Simulation summary

compound; functional; remark; result
amorphous HfO2 covered by Pt3Hf; r2SCAN; a learned potential made the glass; "work function of the parted electrode 4.395 eV; unrelaxed work of separation 2.334 J/m²"
Fe3Ru on amorphous HfO2; r2SCAN; a learned potential made the glass; "work function of the parted electrode 4.245 eV; unrelaxed work of separation 2.221 J/m²"
crystalline HfNbC2 on amorphous HfO2 with 7 O/nm² between them; r2SCAN; a learned potential made the glass; work function of the parted electrode 5.266 eV
amorphous HfO2 covered by Hf3Zn; r2SCAN; a learned potential made the glass; "work function of the parted electrode 3.541 eV; unrelaxed work of separation 3.544 J/m²"
amorphous Al2O3 covered by largely disordered Pb3Ti, with 2 O/nm² at the interface; r2SCAN; a learned potential made the glass; "work function of the parted electrode 4.197 eV; unrelaxed work of separation 1.226 J/m²"
amorphous HfSiO4 covered by largely disordered Y3Mo, with 4.5 O/nm² at the interface; r2SCAN; a learned potential made the glass; work function of the parted electrode 2.858 eV
amorphous HfO2 covered by crystalline Os3Cu, with 2 O/nm² at the interface; r2SCAN; a learned potential made the glass; "work function of the parted electrode 5.580 eV; unrelaxed work of separation 1.724 J/m²"
amorphous ZrO2 covered by largely disordered BeW, with 2 O/nm² at the interface; r2SCAN; a learned potential made the glass; "work function of the parted electrode 4.751 eV; unrelaxed work of separation 2.897 J/m²"
largely disordered Pb3Nb on amorphous Al2O3 with 2 O/nm² between them; r2SCAN; a learned potential made the glass; "work function of the parted electrode 4.385 eV; unrelaxed work of separation 1.212 J/m²"
crystalline RuTa on amorphous HfSiO4; r2SCAN; a learned potential made the glass; "work function of the parted electrode 4.398 eV; unrelaxed work of separation 2.380 J/m²"
crystalline Hf3AlN4 on amorphous Al2O3 with 7 O/nm² between them; r2SCAN; a learned potential made the glass; work function of the parted electrode 4.991 eV
largely disordered AuCa on amorphous HfO2; r2SCAN; a learned potential made the glass; "work function of the parted electrode 2.837 eV; unrelaxed work of separation 2.564 J/m²"
amorphous HfSiO4 covered by In; r2SCAN; a learned potential made the glass; "work function of the parted electrode 3.933 eV; unrelaxed work of separation 0.204 J/m²"
amorphous Al2O3 covered by largely disordered BeTa, with 7 O/nm² at the interface; r2SCAN; a learned potential made the glass; work function of the parted electrode 4.225 eV
amorphous Al2O3 covered by Ga3Cu; r2SCAN; a learned potential made the glass; "work function of the parted electrode 4.244 eV; unrelaxed work of separation 0.662 J/m²"
amorphous Al2O3 covered by Rh; r2SCAN; a learned potential made the glass; "work function of the parted electrode 4.775 eV; unrelaxed work of separation 1.414 J/m²"
IrNi on amorphous HfSiO4; r2SCAN; a learned potential made the glass; "work function of the parted electrode 4.698 eV; unrelaxed work of separation 1.123 J/m²"
amorphous ZrO2 covered by crystalline Ti3MoN4, with 7 O/nm² at the interface; r2SCAN; a learned potential made the glass; work function of the parted electrode 6.204 eV
largely disordered BaOs on amorphous Al2O3 with 2 O/nm² between them; r2SCAN; a learned potential made the glass; "work function of the parted electrode 2.308 eV; unrelaxed work of separation 2.515 J/m²"
amorphous Al2O3 covered by crystalline Al3Ta, with 7 O/nm² at the interface; r2SCAN; a learned potential made the glass; "work function of the parted electrode 4.191 eV; unrelaxed work of separation 1.929 J/m²"
amorphous Al2O3 covered by crystalline Nb3Mo, with 7 O/nm² at the interface; r2SCAN; a learned potential made the glass; "work function of the parted electrode 4.325 eV; unrelaxed work of separation 2.403 J/m²"
amorphous Al2O3 covered by largely disordered PbTi, with 4.5 O/nm² at the interface; r2SCAN; a learned potential made the glass; work function of the parted electrode 4.075 eV
amorphous HfSiO4 covered by Mo3Al; r2SCAN; a learned potential made the glass; "work function of the parted electrode 4.099 eV; unrelaxed work of separation 1.144 J/m²"
amorphous HfO2 covered by HfIr; r2SCAN; a learned potential made the glass; "work function of the parted electrode 3.652 eV; unrelaxed work of separation 3.872 J/m²"
amorphous Al2O3 covered by crystalline Hf3Nb, with 4.5 O/nm² at the interface; r2SCAN; a learned potential made the glass; "work function of the parted electrode 3.895 eV; unrelaxed work of separation 2.690 J/m²"
amorphous ZrO2 covered by Rh3Ru; r2SCAN; a learned potential made the glass; "work function of the parted electrode 4.768 eV; unrelaxed work of separation 1.845 J/m²"
amorphous Al2O3 covered by SnW; r2SCAN; a learned potential made the glass; "work function of the parted electrode 4.394 eV; unrelaxed work of separation 0.320 J/m²"
amorphous Al2O3 covered by crystalline HfMoC2, with 4.5 O/nm² at the interface; r2SCAN; a learned potential made the glass; work function of the parted electrode 4.914 eV
amorphous Al2O3 covered by largely disordered Sc3Tl, with 7 O/nm² at the interface; r2SCAN; a learned potential made the glass; work function of the parted electrode 3.258 eV
amorphous HfO2 covered by Nb3Zn; r2SCAN; a learned potential made the glass; "work function of the parted electrode 3.845 eV; unrelaxed work of separation 2.277 J/m²"
amorphous Al2O3 covered by crystalline HfNbC2, with 7 O/nm² at the interface; r2SCAN; a learned potential made the glass; work function of the parted electrode 4.940 eV
amorphous HfO2 covered by largely disordered Ca3Ba, with 2 O/nm² at the interface; r2SCAN; a learned potential made the glass; "work function of the parted electrode 2.781 eV; unrelaxed work of separation 2.835 J/m²"